PtMoSe₄ in No. 187; LDA (VWN); N(E) within ~0.2 eV of EF: 0.548 states/eV per atom
AlGa₂N₂P in No. 156, -2% biaxial strain in the (11-20) plane; mTASK; N(E) within ~0.2 eV of EF: 0.029 states/eV per atom
PtNiCu₂ in No. 123; r2SCAN-L (remark: doubtful: the average over energy may be far from the value at the Fermi level itself, and can even change the other way); N(E) within ~0.2 eV of EF: 1.160 states/eV per atom
MgAg2Al2 in C2/m, +2.4% biaxial strain in the (001) plane; LDA; N(E) within ~0.2 eV of EF: 0.239 states/eV per atom; ⟨σ∥⟩ (tension positive): 2.637 GPa
molybdenum diarsenide (MoAs₂) in No. 12, +1.5% uniaxial strain along [001]; HSE06; N(E) within ~0.2 eV of EF: 0.142 states/eV per atom; energy difference ΔE with respect to the unstrained lattice: 2.888 meV/atom; uniaxial stress σ (positive in tension): 3.817 GPa
manganese phosphide (MnP) in No. 63; PBEsol; N(E) within ~0.2 eV of EF: 0.737 states/eV per atom; mean Fermi speed: 2.088 10⁵ m/s
Ta₅C₂Ge₂Sn in No. 160; optB88-vdW; N(E) within ~0.2 eV of EF: 0.715 states/eV per atom
ScTi5 in P-62m; LDA; N(E) within ~0.2 eV of EF: 1.050 states/eV per atom